Computed values

hexagonal aluminum nitride (AlN) (P6_3mc), N-site As at a c-type TSD, screw dislocation, b = [0001], line parallel to b, lowest-energy core configuration found, 1 defect per 10.0 Å of dislocation length by r²SCAN (remark: this method missed its lab check in Si; the core shifts or is rebuilt, so it depends on the defects' spacing) -> E_b to the dislocation (q = 0, E_b > 0 attractive) 5.24 eV, E_b to the dislocation (q = +2, E_b > 0 attractive) 7.85 eV, E_b to the dislocation (q = +1, E_b > 0 attractive) 5.97 eV
cubic boron arsenide (BAs) (F-43m), Ge_As at the B core of the 90° Shockley partial dislocation, Burgers vector 1/6⟨112⟩, line along ⟨110⟩, glide plane (111), core structure: glide set, with the double-period reconstruction, one defect per 13.5 Å of line by r²SCAN (remark: this method missed its lab check in Si; only the best place tried, as it's hardly bound or is repelled; the clean dislocation would itself be charged; includes the potential of a charged line, which depends on the cell) -> E_b to the dislocation (q = -1, E_b > 0 attractive) -0.10 eV
cubic silicon (Si) (Fd-3m), Zr dopant on the Si lattice site at the Shockley partial with 90° between its line and Burgers vector, Burgers vector 1/6⟨112⟩, line along ⟨110⟩, glide plane (111), core structure: glide set, with the single-period reconstruction, one defect per 15.4 Å of line by r²SCAN (remark: this method missed its lab check) -> segregation energy to the dislocation with E_F at VBM + 0.08 eV, sign chosen so that positive means attraction 1.99 eV, segregation energy to the dislocation with E_F at VBM + 0.59 eV, sign chosen so that positive means attraction 1.99 eV
SiC (P63mc), Si on C's site at the Si core of the basal 90° Shockley partial, 4H polytype, Burgers vector 1/3⟨1-100⟩, line along ⟨11-20⟩, glide plane (0001), core structure: glide set, with the single-period reconstruction, one defect per 12.3 Å of line by dielectric-dependent r2SCAN hybrid on r2SCAN geometries (remark: the same calculation in r2SCAN missed its lab check in Si) -> E_b to the dislocation (q = 0, E_b > 0 attractive) 2.45 eV
hexagonal gallium nitride (GaN) (P6_3mc), Cd_Ga at the perfect basal screw dislocation, Burgers vector 1/3⟨11-20⟩, line along ⟨11-20⟩, core structure: shuffle set, in the middle of a six-membered ring, one defect per 12.7 Å of line by HSE06 on r2SCAN geometries (remark: the same calculation in r2SCAN missed its lab check in Si) -> segregation energy to the dislocation with E_F at VBM + 0.16 eV, sign chosen so that positive means attraction 1.60 eV, segregation energy to the dislocation with E_F at VBM + 2.98 eV, sign chosen so that positive means attraction 1.12 eV
Ge (Fd-3m), interstitial Co at the 90° Shockley partial, Burgers vector 1/6⟨112⟩, line along ⟨110⟩, glide plane (111), core structure: glide set, with the double-period reconstruction, one defect per 16.1 Å of line by r²SCAN (remark: this method missed its lab check in Si) -> defect–dislocation binding energy at midgap E_F, q = -1 at the core and q = +1 in the bulk, positive for attraction 0.43 eV, E_b to the dislocation (q = +1, E_b > 0 attractive) 0.38 eV, E_b to the dislocation (q = 0, E_b > 0 attractive) 0.81 eV
cubic gallium arsenide (GaAs) (F-43m), F_i at the Ga-terminated core of the Lomer dislocation, Burgers vector 1/2⟨110⟩, line along ⟨110⟩, glide plane (001), core structure: 5/7 ring, one defect per 16.0 Å of line by HSE06 on r2SCAN geometries (remark: the same calculation in r2SCAN missed its lab check in Si; includes the potential of a charged line, which depends on the cell; the crystal between the cell's cores is strongly sheared) -> dislocation binding energy (positive = attractive), E_F at 47% of the gap above the VBM, charge +1 at the core and -1 in the bulk 1.96 eV
Pt (Fm-3m), W on Pt's site at the 1/2⟨110⟩ 60° dislocation, Burgers vector 1/2⟨110⟩, line along ⟨110⟩, glide plane (111), one defect per 8.3 Å of line by GGA-PBEsol (remark: the same calculation in r2SCAN missed its lab check in other metals; only the best place tried, as it's hardly bound or is repelled) -> binding energy to the dislocation (positive = attractive) 0.01 eV
C (Fd-3m), interstitial B at the 90° Shockley partial, Burgers vector 1/6⟨112⟩, line along ⟨110⟩, glide plane (111), core structure: glide set, with the double-period reconstruction, one defect per 10.1 Å of line by HSE06 on r2SCAN geometries (remark: the same calculation in r2SCAN missed its lab check in Si) -> segregation energy to the dislocation with E_F at VBM + 0.01 eV, sign chosen so that positive means attraction 7.25 eV, segregation energy to the dislocation with E_F at VBM + 4.81 eV, sign chosen so that positive means attraction 8.13 eV
GaP (F-43m), Te on P's site at the Ga core of the Lomer edge dislocation, Burgers vector 1/2⟨110⟩, line along ⟨110⟩, glide plane (001), core structure: 5/7 ring, one defect per 15.4 Å of line by r²SCAN (remark: this method missed its lab check in Si; includes the potential of a charged line, which depends on the cell; the crystal between the cell's cores is strongly sheared) -> E_b to the dislocation (q = +1, E_b > 0 attractive) 1.30 eV
cubic aluminum arsenide (AlAs) (F-43m), zinc interstitial at the As-core 90-degree Shockley partial, Burgers vector 1/6⟨112⟩, line along ⟨110⟩, glide plane (111), core structure: glide set, with the double-period reconstruction, one defect per 16.1 Å of line by r²SCAN (remark: this method missed its lab check in Si; the core shifts or is rebuilt, so it depends on the defects' spacing; includes the potential of a charged line, which depends on the cell) -> segregation energy to the dislocation with E_F at VBM + 0.78 eV, sign chosen so that positive means attraction 1.85 eV, segregation energy to the dislocation with E_F at VBM + 1.18 eV, sign chosen so that positive means attraction 3.21 eV
cubic gold (Au) (Fm-3m), phosphorus replacing gold at the 60-degree (1/2)⟨110⟩ dislocation, b = 1/2⟨110⟩, line direction ⟨110⟩, slip plane (111), defect spacing of 8.7 Å along the line by GGA-PBEsol (remark: the same calculation in r2SCAN missed its lab check in other metals) -> binding energy to the dislocation (positive = attractive) 0.27 eV
cubic indium phosphide (InP) (F-43m), Cu_In at the P core of the perfect 60° dislocation, Burgers vector 1/2⟨110⟩, line along ⟨110⟩, glide plane (111), core structure: glide set, with a 5/7 ring and a single period, one defect per 16.7 Å of line by r²SCAN (remark: this method missed its lab check in Si; the core shifts or is rebuilt, so it depends on the defects' spacing; includes the potential of a charged line, which depends on the cell) -> dislocation binding energy (positive = attractive), E_F at 63% of the gap above the VBM, charge +2 at the core and -2 in the bulk 1.13 eV, E_b to the dislocation (q = +1, E_b > 0 attractive) 2.10 eV
cubic aluminum antimonide (AlSb) (F-43m), S_Sb at the Al core of the 30° Shockley partial dislocation, Burgers vector 1/6⟨112⟩, line along ⟨110⟩, glide plane (111), core structure: glide set, with its core atoms paired along the line, one defect per 17.5 Å of line by r²SCAN (remark: this method missed its lab check in Si; includes the potential of a charged line, which depends on the cell) -> segregation energy to the dislocation with E_F at VBM + 0.14 eV, sign chosen so that positive means attraction 0.60 eV, segregation energy to the dislocation with E_F at VBM + 1 eV, sign chosen so that positive means attraction 0.60 eV
cubic niobium (Nb) (Im-3m), Nb vacancy at the 1/2⟨111⟩ screw dislocation line, b = 1/2⟨111⟩, line direction ⟨111⟩, defect spacing of 8.5 Å along the line by r2SCAN on PBEsol geometries (remark: this method missed its lab check in other metals) -> binding energy to the dislocation (positive = attractive) 0.54 eV
cubic gallium antimonide (GaSb) (F-43m), zinc interstitial at the Ga-core 90-degree Shockley partial, Burgers vector 1/6⟨112⟩, line along ⟨110⟩, glide plane (111), core structure: glide set, with the double-period reconstruction, one defect per 17.3 Å of line by r²SCAN (remark: this method missed its lab check in Si) -> E_b to the dislocation (q = 0, E_b > 0 attractive) 0.72 eV